Simulation summary

Compound  Space group  Case  Functional  Remark  CBM effective mass [m_e]
Sr$_4$SeTe$_3$  Cmmm  uniaxially strained by -2.4% along [100]  r2SCAN meta-GGA  doubtful  0.36
CsBiH  C2/m  -  HSE06 hybrid DFT  -  0.39
KAg$_3$ZnC$_6$N$_6$  P312  -  GGA-PBEsol  doubtful: it relaxed to a cell whose proportions differ from the given one's by over 8%  0.48
Ba2SeH2  I4/mmm  +1.6% uniaxial strain along [100]  WC  -  0.43
W$_2$MoSe$_4$Te$_2$  P3m1  +0.75% biaxial strain parallel to (0001)  TASK  -  0.42
Cs2NaYbF6  Fm-3m  -  HSE06 hybrid DFT  -  0.45
C20H10N4O2  P-1  at 1 GPa  HSE06+D3(BJ)  -  1.74
Al2LuYO6  P-3m1, #164  -  GGA-PBEsol  -  0.38
C$_5$H$_5$BrClN  Pca2$_1$  pressure: 1.5 GPa  HISS  -  2.38
Y$_2$SnTe$_4$  Cm  -  GGA-PBEsol  -  0.29
Na$_2$LiWO$_3$Cl$_3$  R3  -  r2SCAN meta-GGA  -  3.34
CaH$_2$F$_4$  Fddd  -  GGA-PBEsol  -  0.57